Simulation summary

| Compound | System | Functional | Remark | ²H quadrupole coupling C_Q (eQV_zz/h) [MHz] | Quadrupolar asymmetry parameter η_Q |
|---|---|---|---|---|---|
| a-Ga-Zn-O (cation ratio Ga:Zn = 2:1) | H atom (of a hydroxyl; nearest O at 0.970 and 2.28 Å; its O has Zn at 2.03 Å (which has 4 O), Ga at 2.04 Å (5 O), Zn at 2.15 Å (4 O)) at interstitial H (charge -1; as a hydroxyl; nearest metals Ga at 2.4 Å, Zn at 2.4 Å, Zn at 2.5 Å, Ga at 3.0 Å and Ga at 3.4 Å) | HSE06 on r2SCAN geometries | such values missed their lab check, which had only other elements; a learned potential made the glass; metals trap two of the electrons; includes a lasting rearrangement of the glass | 0.290 | 0.04 |